DFT results

| formula | space group | case | method | result |
|---|---|---|---|---|
| tetragonal MnV₂O₄ | I4₁/a, tetragonal | (1 1 0) facet, top layer half a plane of Mn, then 2 O | r2SCAN+U | average surface energy 1.46 J/m2; height of occupied surface states above the valence-band maximum (VBM) 0.22 eV; lowest empty surface level below the bottom of the conduction band 0.10 eV; average of the principal surface stresses (mean of both faces, tension positive) 0.7 N/m |
| Zr3Zn3N | Fd-3m | (100) surface, ending in half a plane of Zr over Zr | r2SCAN meta-GGA | average surface energy 2.10 J/m2; average of the principal surface stresses (mean of both faces, tension positive) 0.8 N/m |
| BaAg₂GaSn | Imm2, orthorhombic | (0 1 1) facet, top layer Ag, then Ag and Ga and, on the other side, top layer Ba, then Sn | r2SCAN meta-GGA | average surface energy 0.77 J/m2; average of the principal surface stresses (mean of both faces, tension positive) 0.0 N/m |
| ZrFe6Ge6 | P6/mmm | (0001) surface, ending in 2 Ge over Ge and, on the other side, ending in Ge over 3 Fe | r2SCAN meta-GGA | average surface energy 1.37 J/m2; average of the principal surface stresses (mean of both faces, tension positive) 2.7 N/m |